Simulation summary

1. Mn1 Pt1 Sb1 (space group F-43m), (110) surface plane, 4.3-Å-thick slab: PBEsol DOS within ~0.2 eV of E_F 0.705 states/eV per atom, spin polarization around the Fermi energy 50.15 %, largest single-site spin moment (m_max) 3.921 μ_B
2. Ag2 In5, (001)-oriented slab, approximately 7 Å thick, {210} in cubic notation, with gold replacing the outermost indium: PBEsol (remark: doubtful) DOS within ~0.2 eV of E_F 0.353 states/eV per atom
3. ordered Hf0.5Zr0.5C (space group Pmmn), (010) surface plane, 4.6-Å-thick slab: PBEsol DOS within ~0.2 eV of E_F 0.130 states/eV per atom
4. Hf1 Si1 Ta1 (space group Ima2), (010) surface plane, 6.3-Å-thick slab: r2SCAN DOS within ~0.2 eV of E_F 0.878 states/eV per atom
5. beta-brass (CuZn) (space group Pm-3m), (110) surface plane, 10.3-Å-thick slab: PBE (remark: doubtful) DOS within ~0.2 eV of E_F 0.325 states/eV per atom
6. Co1 Ge2 Pt1 (space group Pmn21), (100) surface plane, 5.4-Å-thick slab: PBE DOS within ~0.2 eV of E_F 0.708 states/eV per atom
7. N3 Nb1 Ti2 (space group I4/mmm): PBE DOS within ~0.2 eV of E_F 0.443 states/eV per atom
8. Ni1 Pt1 Ru2 (space group Pmmm), (110) surface plane, 6.5-Å-thick slab: r2SCAN DOS within ~0.2 eV of E_F 1.370 states/eV per atom